DFT results

Q: What does G0W0 from r2SCAN + r2SCAN relaxation energies give for S on O's site in HfZrO4 (space group P21) (an ordered alloy, on the 2a site with 2 Zr + 1 Hf + 1 O neighbours at a mean 2.21 Å) (remark: an unsure finite-size correction; the host's gap may be too narrow; not converged with the cell's size; not checked against measurements)?
A: The (4+/2+) thermodynamic transition level above the valence band edge is 1.24 eV.

Task: estimate the r2SCAN+rVV10 result for initially clean anatase TiO2(101) after adsorption of 3.4 HF/nm² (1.16 nm² cell) (remark: a rebuilt layer, which a real surface needn't reach).
Answer: q_O from Bader analysis before modification, averaged over surface O that will bond to 1 added H -1.04 e, avg. Bader partial charge, surface O carrying 1 added H, after modification -1.22 e, average initial length of the O–Ti back bonds left unbroken by the modification, for surface O atoms that bond to 1 added H 1.829 angstrom and mean d(O–Ti) of intact back bonds, post-modification, surface O with 1 added H 1.993 angstrom

Q: What does DD-RSH-CAM give for a Mo_Ca center in fluorite CaF2 (remark: this charge state isn't settled)?
A: The shortest Mo–F bond length, q = -3 is 2.64 angstrom, the displacement of Mo from the lattice site in charge state -3 is 0.46 angstrom, the shortest Mo–F bond length, q = -4 is 2.65 angstrom and the displacement of Mo from the lattice site in charge state -4 is 0.62 angstrom.

Task: estimate the harmonic transition-state theory on rev-vdW-DF2 result for CHCHCHCHC* → CHCHCHCH* + C* on Si-terminated tetragonal MoSi2(112) (remark: this method missed its lab check on barriers; the surface itself rearranges; the barrier may be too low, as DFT didn't follow the whole path; the saddle is mainly another motion than the bond's breaking).
Answer: 200 °C forward rate constant, log10(k/s⁻¹) -11.2, 300 °C forward rate constant, log10(k/s⁻¹) -6.8, 400 °C forward rate constant, log10(k/s⁻¹) -3.6 and log₁₀(k_−1/s⁻¹), reverse step, per site with θ = 1 for each reacting adsorbate, T = 300 °C 3.5

Task: estimate the detailed balance with unit sticking on optB88-vdW//rev-vdW-DF2 result for CH3C(CH2)CH3 on the Si-terminated (10-12) surface of TaSi2 (remark: the same calculation in rev-vdW-DF2 missed its lab check on binding energies).
Answer: log10 k_des(200 °C) in s⁻¹ 8.8, log10 k_des(300 °C) in s⁻¹ 10.4 and log10 k_des(400 °C) in s⁻¹ 11.5

Task: estimate the DFT (PBEsol) result for a S_C center in C (space group #227) (charge +2) (remark: from a small supercell, whose images affect the defect strongly).
Answer: S–C interatomic distance (4 closest C neighbours) 1.69 angstrom and S–C bond-stretching stiffness for each of the 4 C atoms closest to S 18.7 eV/Å²

Task: estimate the LAK on r2SCAN+rVV10 geometries result for the 2H polytype of MoSe2 (P63/mmc) with bromine replacing 6.25% of the selenium (2.0×10²¹ dopant atoms per cm³) (bulk layered crystal, periodic array of neutral dopants, at the undoped r2SCAN+rVV10 lattice, no spin-orbit coupling) (remark: not checked against measurements; its carriers are neither clearly free nor bound).
Answer: theoretical mean energy of the in-gap dopant band (majority spin, VBM = 0) 0.88 eV, theoretical in-gap impurity band minimum above the VBM (majority spin) 0.50 eV, theoretical in-gap IB maximum, E_max − Ev (majority spin) 1.32 eV, occupied fraction of the impurity-derived majority-spin gap states 80 %, percentage bromine character of the dopant-induced in-gap band in the majority spin channel 7 % and combined contribution of the sites adjacent to the Br dopant to the spin-majority defect band in the gap 78 %

Task: estimate the rev-vdW-DF2 on r2SCAN+rVV10 geometries result for one Mn atom on defect-free freestanding single-layer 1H-MoTe2 (remark: not checked against measurements; a trap on the path costs more to leave).
Answer: trans-sheet penetration energy barrier measured from the as-landed position 0.66 eV

Task: estimate the r2SCAN+rVV10 result for a C atom (in C6H18HfN3; bonded to 3 H and N; one of 6 alike) of the adsorbed product of the step O-H* + Hf(NMe2)4 → O-Hf(NMe2)3* + HNMe2 on hydroxylated monoclinic HfO2 (001) facet with 7.6 μ-OH groups per nm² (coverage 0.95 per nm²) (remark: the product may have lower forms).
Answer: shortest C–H bond length 1.09 angstrom, maximum bond distance r_max(C–H) 1.10 angstrom, bond length d(C-N) 1.45 angstrom and perpendicular height above the outermost heavy atom of the adsorbate-free substrate 4.0 angstrom

Task: estimate the DFT (r2SCAN) result for a V_In center in CuAu-type GaInAs2 (an ordered alloy, in its lowest form at each charge) (remark: not checked against measurements).
Answer: Ω_rel for q = -2 with EF at the valence-band maximum -26.5 Å3, relaxation volume at charge -2, Fermi level at the bottom of the conduction band -57.2 Å3, strain derivative of the defect formation energy, dE_f/dε, for biaxial tension in the (001) plane, q = -2, EF at the VBM 239 meV/%, min. dE_f/dε over orientations (uniaxial stress ∥ [100], tetragonal cell, tensile ε > 0, q = -2, EF = E_VBM) 79 meV/% and upper limit over orientations of the formation energy vs. tensile strain slope, [100] uniaxial stress in the tetragonal setting, charge -2, Fermi energy at the valence band edge 157 meV/%

Q: What does r2SCAN on HSE06 geometries give for a Zn_Si center in sinoite (Si2N2O) (charge +1, spin 3/2, about C1 symmetry) (remark: not fully relaxed)?
A: The integrated spin density summed over all N sites is 2.67 electrons, the integrated spin density summed over all O sites is 0.28 electrons, the integrated spin density summed over all Si sites is -0.01 electrons and the integrated spin density summed over all Zn sites is 0.07 electrons.

Task: estimate the scalar-relativistic r2SCAN result for the isolated neutral Cu–Kr diatomic system (lowest electronic state found, relative to the separate atoms) (remark: not checked against measurements).
Answer: V(r = 0.6 Å) 936.5 eV, V(r = 0.7 Å) 542.2 eV, V(r = 0.8 Å) 305.1 eV, V(r = 0.9 Å) 178.8 eV, V(r = 1 Å) 109.2 eV and V(r = 1.1 Å) 68.74 eV

Q: What does hybrid DFT (HSE06) give for polar orthorhombic ZrO2 (space group Pca2_1) with 6.25% of the cations replaced by Lu and 6.25% by Nb (stress-free, one quasi-random Zr28Lu2Nb2O64 cell) (remark: not checked against measurements)?
A: The ⟨ε∞⟩ is 4.71.

Task: estimate the hybrid DFT (HSE06) result for the C_S defect in freestanding single-layer 2H-MoS2 at +2% biaxial strain.
Answer: preferred charge state when the Fermi level lies at the middle of the band gap 0.00 e, highest accessible stable charge state q 0.00 e and lowest thermodynamically stable charge state -1 e

Task: estimate the r2SCAN+rVV10//rev-vdW-DF2 result for breakdown of Al(CH3)2Cl already adsorbed on cobalt (0001) into Al(CH3)Cl* and CH3* (remark: the same calculation in rev-vdW-DF2 missed its lab check; it probably has a faster way to split; only an estimate, as no saddle converged; a reactant or product has no intact minimum).
Answer: apparent activation energy relative to the gas-phase reactant -0.28 eV

Q: What does harmonic transition-state theory on r2SCAN+rVV10//rev-vdW-DF2 give for the elementary step RhCl(CO)2* + AlCl2* → Rh(CO)2* + AlCl3* on Al/Rh-terminated RhAl(110) (remark: the same calculation in rev-vdW-DF2 missed its lab check on barriers; close to its periodic image, so may depend on the cell's size; the saddle is only one stage's, and another may be higher; DFT didn't follow the whole path)?
A: The log10 of the forward rate constant in site⁻¹ s⁻¹ at 200 °C and unit coverages is 12.5, the log10 of the forward rate constant in site⁻¹ s⁻¹ at 300 °C and unit coverages is 12.4, the log10 of the forward rate constant in site⁻¹ s⁻¹ at 400 °C and unit coverages is 12.3 and the log₁₀(k_−1/s⁻¹), reverse step, per site with θ = 1 for each reacting adsorbate, T = 300 °C is 7.2.

Q: What does RPBE//rev-vdW-DF2 give for WC-type MoC (remark: not checked against measurements)?
A: The ΔfG at T = 200 °C within the harmonic approximation is -0.111 eV/atom, the ΔfG at T = 300 °C within the harmonic approximation is -0.109 eV/atom and the ΔfG at T = 400 °C within the harmonic approximation is -0.106 eV/atom.

Task: estimate the ωB97M-V//r2SCAN+rVV10 result for the reaction Mo(CO)6 → MoC6O6(NH2)* (in which the surface's Si-N bond parts, with what it took from the surface in brackets) at a full inhibitor layer of 2,2,6,6-tetramethyl-3,5-heptanedione (enol) (bound by Hthd + NH2* → C11H19O2* + NH3; 1.7 per nm²), less one molecule per cell, on amorphous Si3N4 with 4.3×10¹⁴ cm⁻² NH2 and 4.3×10¹⁴ cm⁻² NH (1.16 nm² cell) (remark: not checked against measurements; its edge-sharing tetrahedra may be unusually reactive; one patch of a glass that a learned potential made; the reference layer relaxed to a lower form; the slab has a lower form).
Answer: ΔETS (vs. separated reactants) 1.10 eV, activation energy from the adsorbed state 1.84 eV, TS energy on the inhibited surface relative to that on the uninhibited surface, each at its best site -0.07 eV and ΔEr for forming the adsorbed products from the non-interacting reactants -0.38 eV

Q: What does r2SCAN + T-matrix and Boltzmann transport give for a Zn_i center in 4H-SiC (space group #186) (4H polytype, charge +2, no free-carrier scattering, averaged over directions) (remark: this method missed its lab check on dopants that give free carriers; the defect's scattering is probably a little low)?
A: The lattice thermal conductivity κL (300 K, 1e17 defects/cm³) is 426 W/m·K, the 300 K lattice thermal conductivity at a defect density of 1E18 cm-3 is 408 W/m·K, the kL (300 K, defect conc. 1e19 cm⁻³) is 324 W/m·K and the lattice thermal conductivity at 300 K for a defect concentration of 1 × 10²⁰ cm⁻³ is 173 W/m·K.

Q: What does PBE0-D3(BJ) on r2SCAN+rVV10 geometries give for the reaction Si-C + H2 → Si-H + H-C of one molecule with one Si-C bond in amorphous SiOCN network in which 11% of the atoms are hydrogen (simulation cell Si40O40N18C10H14) (at one 1.84 Å bond picked as typical, with the attacked Si bonded to 1 O, 2 N and 1 C, and the leaving C to 2 H and 2 Si at angles of 106°, 113° and 114° to the bond) (remark: the same calculation in r2SCAN+rVV10 missed its lab check on reaction energies; the glass is a bond-switching model)?
A: The energy of reaction from the separated gas molecule and glass, negative when energetically favored is 1.53 eV.

Q: What does optB88-vdW//rev-vdW-DF2 give for the reaction CH3NCH2* → CH3NCH* + H* on Si-terminated ZrSi2(021) (axes c < a < b) (remark: not checked against measurements)?
A: The ΔE of reaction with adsorbates at infinite separation is -0.30 eV.

Task: estimate the harmonic transition-state theory on optB88-vdW//rev-vdW-DF2 result for SiClN(CH3)2* dissociation to N(CH3)2* and SiCl* on the silicon-terminated (021) surface of C49-phase TiSi2 (a < c < b setting) (remark: the same calculation in rev-vdW-DF2 missed its lab check on barriers).
Answer: 200 °C forward rate constant, log10(k/s⁻¹) 10.1, 300 °C forward rate constant, log10(k/s⁻¹) 10.6, 400 °C forward rate constant, log10(k/s⁻¹) 11.1 and log₁₀(k_−1/s⁻¹), reverse step, per site with θ = 1 for each reacting adsorbate, T = 300 °C 7.4

Task: estimate the r2SCAN+rVV10 result for TaCl5 adsorbed on a full inhibitor layer of (dimethylamino)trimethylsilane (bound by SiMe3(NMe2) → SiC5H14N* + ½ H2; 2.0 per nm²), less one molecule per cell, on bare Mo(110) (1.54 nm² cell) (remark: not checked against measurements).
Answer: non-dissociative adsorption energy (negative if bound) -4.93 eV

Q: What does r2SCAN-D4/SMD//B3LYP-D4 with 12 explicit outer waters give for the ligand substitution [Hf(OH)2(H2O)6]²⁺ + C3H4O4 ⇄ [Hf(C3H2O4)(H2O)6]²⁺ + 2 H2O in aqueous medium (ligand, in any protonation state: malonate) (remark: not checked against measurements, and ωB97M-V/SMD's mean absolute error on binding constants is 1.8 log units)?
A: The decimal logarithm of the equilibrium constant K at 25 °C is 10.1.

Task: estimate the ωB97M-V//ωB97X-D3(BJ) result for the gas-phase dissociative ionization e⁻ + AlMe2I → AlMe2⁺ + I + 2 e⁻ (remark: not checked against measurements).
Answer: thermodynamic threshold energy at 0 K 9.77 eV

Q: What does ωB97M-V//ωB97X-D3(BJ) give for the gas-phase DEA pathway of P(NH2)3 with P(NH2)2⁻ as the ionic fragment and NH2 as the neutral fragment (remark: not checked against measurements)?
A: The thermodynamic threshold energy at 0 K is 3.22 eV.

Q: What does r2SCAN with semicore states give for an O atom (bonded to 1 In and 2 Ga at 1.85 to 2.05 Å) in amorphous phase of In-Ga-Zn-O with 2:2:1 cation stoichiometry (defect-free, quenched sample 4) (remark: such values missed their lab check; a learned potential made the glass)?
A: The ¹⁷O quadrupole coupling C_Q (eQV_zz/h) is 6.94 MHz.

Q: What does DD-RSH-CAM give for a C_Te center in alpha-As2Te3 (on the 4i site with 3 As neighbours at a mean 2.80 Å) (remark: this charge state isn't settled)?
A: The shortest C–As bond length, q = -2 is 1.90 angstrom and the displacement of C from the lattice site in charge state -2 is 0.90 angstrom.

Task: estimate the DFT (LDA) result for anatase TiO2 co-doped with 1 Zn on Ti and 2 F on O sites per 8 formula units (lowest arrangement found, stress-free, space group P-42m, the ideal anatase cell's axes a ≤ b) (remark: the same calculation in PBEsol on the r2SCAN+rVV10 structure missed its lab check).
Answer: clamped-ion permittivity ε∞,a 5.93, ε∞ along b 5.93 and ε∞ along c 5.86

Q: What does scalar-relativistic MP2 give for an isolated pair of neutral Xe and Pt atoms (lowest electronic state found, head-on collision, by centre-of-mass energy) (remark: not checked against measurements; lacks spin-orbit coupling, which matters here)?
A: The turning-point distance for a collision energy of 1 eV is 2.039 angstrom, the turning-point distance for a collision energy of 3 eV is 1.933 angstrom, the turning-point distance for a collision energy of 10 eV is 1.753 angstrom, the turning-point distance for a collision energy of 30 eV is 1.538 angstrom and the turning-point distance for a collision energy of 100 eV is 1.275 angstrom.

Task: estimate the r2SCAN ΔSCF on r2SCAN+rVV10 geometries result for a C atom (bonded to 3 H and C) of intact adsorbed EtOH on bare Rh(111) slab (coverage 1.01 per nm²).
Answer: C 1s core-electron binding energy (CEBE) from EF on a scale anchored to one measured line 284.57 eV

Q: What does PBEsol ΔSCF on r2SCAN geometries give for an added N atom (bonded to 2 W at 1.97 to 2.14 Å and 2 Hf at 2.08 to 2.26 Å; 1.7 Å into the monoclinic HfO2(010) from the electrode's outer plane) at interstitial N (1.7 Å into the monoclinic HfO2(010) from the electrode's outer plane) in a stack of monoclinic HfO2(010) between W(110) electrodes with 5.6 more O per nm² (remark: atoms' shifts narrowly missed their lab check; one small model of the interface; atoms move off their sites; the oxide's binding energies are probably too high)?
A: The BE(N 1s) from the Fermi level after calibration against a single measured line is 396.56 eV.